First-principles data

## α-cristobalite SiO2 (101) with silanol number αOH = 4.9 nm⁻² (single silanols), C atom (in a molecule with no bond to the surface; bonded to 3 H and O; one of 3 alike) of intact adsorbed SiPh(OMe)3, surface coverage 0.61 nm⁻²
r2SCAN ΔSCF on r2SCAN+rVV10 geometries results
remark: its lab check passed, but had no case like this
carbon 1s ionisation energy referred to the adsorbate-free surface's vacuum level after calibration against a single measured line: 292.45 eV